DFT results

With r2SCAN, we obtain for Eu3Cu2Se4 (space group Pnnm) a largest local moment of 6.84 Bohr magnetons, a saturation magnetisation μ_0M_s of 1.09 T and an energy of the lowest non-ferromagnetic order relative to the ferromagnetic state of 7 meV per magnetic atom.

With r2SCAN, we obtain for IrThRb$_2$O$_6$ (space group R3, no. 146) (remark: the magnetic order is undecided) a largest local moment of 1.15 Bohr magnetons and a saturation magnetisation μ_0M_s of 0.00 T.

With r2SCAN+U, we obtain for CrGa$_2$O$_5$ (space group P2/m, no. 10) (remark: the magnetic order is undecided) a largest local moment of 1.97 Bohr magnetons, a saturation magnetisation μ_0M_s of 0.27 T, an abs((N_↑ − N_↓)/(N_↑ + N_↓)) at E$_F$ of 100 % and an energy of the lowest non-ferromagnetic order relative to the ferromagnetic state of 0.0 meV per magnetic atom.

With r2SCAN+rVV10, we obtain for GeV2Se5 (space group P21/m) a largest local moment of 1.83 Bohr magnetons, a saturation magnetisation μ_0M_s of 0.00 T and an energy of the lowest non-ferromagnetic order relative to the ferromagnetic state of -1 meV per magnetic atom.

Calculations on Ti3Nb2Sb (space group C222) with r2SCAN (remark: the magnetic order is undecided) yield a largest local moment of 0.73 Bohr magnetons, a saturation magnetisation μ_0M_s of 0.00 T, an abs((N_↑ − N_↓)/(N_↑ + N_↓)) at E$_F$ of 0.00 % and an energy of the lowest non-ferromagnetic order relative to the ferromagnetic state of -3 meV per magnetic atom.

Calculations on Co2Pd14S7 (space group Fmm2) with r2SCAN yield a largest local moment of 1.99 Bohr magnetons, a saturation magnetisation μ_0M_s of 0.00 T, an abs((N_↑ − N_↓)/(N_↑ + N_↓)) at E$_F$ of 0.00 % and an energy of the lowest non-ferromagnetic order relative to the ferromagnetic state of -7 meV per magnetic atom.

Calculations on AgV$_2$La (space group Cmcm, no. 63) with r2SCAN yield a largest local moment of 1.85 Bohr magnetons, a saturation magnetisation μ_0M_s of 0.01 T and an abs((N_↑ − N_↓)/(N_↑ + N_↓)) at E$_F$ of 1 %.

Calculations on LaRuSiO5 (space group C2/c) with HSE06 yield a largest local moment of 0.54 Bohr magnetons, a saturation magnetisation μ_0M_s of 0.00 T and an energy of the lowest non-ferromagnetic order relative to the ferromagnetic state of -115 meV per magnetic atom.

With r2SCAN+U, we obtain for VIn$_6$Fe$_3$Zn$_2$O$_{18}$ (space group P$\bar{6}$2m, no. 189) a largest local moment of 3.84 Bohr magnetons, a saturation magnetisation μ_0M_s of 0.00 T and an energy of the lowest non-ferromagnetic order relative to the ferromagnetic state of -184 meV per magnetic atom.

Calculations on AlFeMnNb (space group F$\bar{4}$3m, no. 216) with r2SCAN yield a largest local moment of 3.42 Bohr magnetons, a saturation magnetisation μ_0M_s of 1.00 T, an abs((N_↑ − N_↓)/(N_↑ + N_↓)) at E$_F$ of 39 % and an energy of the lowest non-ferromagnetic order relative to the ferromagnetic state of 87 meV per magnetic atom.

Calculations on RuMg (space group C2, no. 5) with r2SCAN yield a largest local moment of 0.61 Bohr magnetons, a saturation magnetisation μ_0M_s of 0.00 T, an abs((N_↑ − N_↓)/(N_↑ + N_↓)) at E$_F$ of 0.00 % and an energy of the lowest non-ferromagnetic order relative to the ferromagnetic state of -10 meV per magnetic atom.

Calculations on GeReO$_4$ (space group C2/m, no. 12) with r2SCAN yield a largest local moment of 0.83 Bohr magnetons, a saturation magnetisation μ_0M_s of 0.00 T and an energy of the lowest non-ferromagnetic order relative to the ferromagnetic state of -165 meV per magnetic atom.